Compound, Symmetry, System, Functional, Remark, Result
PtNi3, R-3m, "(10-10) surface, 6.0 Å film", r2SCAN, -, mean distance to the nearest neighbour 2.428 Å; distance between the film's outermost nuclei 5.968 Å; shortest distance between two atoms 2.351 Å
AgAuCu2F12, "C2, No. 5", -, r2SCAN, doubtful: two programs disagree under PBEsol, mean distance from Ag to its 6 nearest neighbours 2.070 Å
CdGaNO, "Pca21, No. 29", -, r2SCAN, -, calculated smallest direct gap 0.869 eV
BeGaAlSe4, "I-4, No. 82", "neutral V_Al defect, 56-atom cell", HISS, -, calculated widest gap near the Fermi level 1.756 eV; net spin moment of the cell 3 μB; largest spin moment on one atom 0.382 μB
α-cristobalite GeO2, P41212, "(001) surface, 9.0 Å film", PBEsol, -, electron affinity 5.91 eV
ZrNbO4F, "P2221, No. 17", -, HSE06, -, calculated widest gap near the Fermi level 4.708 eV; calculated gap between filled and empty levels 4.708 eV
YMnRuC2, "I-4m2, No. 119", "neutral V_Ru defect, 25-atom cell", HSE12, doubtful, net spin moment of the cell 12.06 μB
Pd5Au, C2/m, "(100) surface, 4.5 Å film", HSE12, -, calculated band gap 0.00 eV
CaIrPtSi2, Cmme, "Ag substituting for Ir, 1 in 6", HSE06, -, density of states within about 0.4 eV of the Fermi level 0.286 states/eV per atom
ordered In0.75Ga0.25Se0.5S0.5, "Pm, No. 6", -, rev-vdW-DF2, -, formation energy -0.55 eV per atom
BaMoF6(11-20) surface, "R-3m, No. 166", 11.2 Å film, r2SCAN, -, ionization energy 5.53 eV
V4CrIr5(110) surface, "P4/mmm, No. 123", 7.6 Å film, HSE06, doubtful: it includes the strain energy of another functional's geometry, surface energy 3.31 J/m²
Hf3Ti3Ge2Si, "P31m, No. 157", -, PBEsol, -, density of states within about 0.4 eV of the Fermi level 0.632 states/eV per atom
ZrCu2Ga, "P63/mmc, No. 194", "Hf_Zr defect, 1 in 8", r2SCAN, -, lattice constant a 4.162 Å; lattice constant c 8.044 Å; mean distance from the doped site to its 8 nearest neighbours 2.712 Å; change in volume per atom -0.232 %
Ti2VMo5, "I4/mmm, No. 139", "neutral Vac_V defect, 32-atom cell", HSE06, -, density of states within about 0.4 eV of the Fermi level 0.790 states/eV per atom
tetragonal Sr2FeMoO6(100) surface, "I4/m, No. 87", 5.5 Å film, PBEsol, -, magnetic moment 0.40 μB per atom